Simulation summary

Task: estimate the r2SCAN+SOC + Boltzmann transport with a constant mean free path result for Zr2Zn [I4/mmm] (r2SCAN-optimized geometry) (remark: the same calculation in r2SCAN missed its lab check; the lattice has imaginary phonons at 295 K in one or more functionals).
Answer: Hall carrier density at 295 K from the absolute value of the average Hall coefficient 3.92 ×10²² cm⁻³ and Hall-effect mobility at 295 K per nm of carrier mean free path 1.34 cm2/V·s

Q: What does r2SCAN + Boltzmann transport with a constant mean free path give for Ba4Bi3 [I-43d] (r2SCAN-optimized geometry) (remark: this method missed its lab check; without dispersion, so weakly bound layers or chains may lie too far apart)?
A: The Hall carrier density at 295 K from the absolute value of the average Hall coefficient is 0.426 ×10²² cm⁻³ and the Hall-effect mobility at 295 K per nm of carrier mean free path is 3.27 cm2/V·s.